First-principles data

compound & symmetry & system & functional & remark & result \\
\hline
Bi2Pd & I4/mmm & -1.2% uniaxial strain along [110] & LDA & - & lowest optical phonon at the zone centre (negative if imaginary) 41.86 cm⁻¹ \\
InAlN2 & P3m1 & - & PBEsol & without LO-TO splitting & highest zone-center phonon frequency 707 cm⁻¹ \\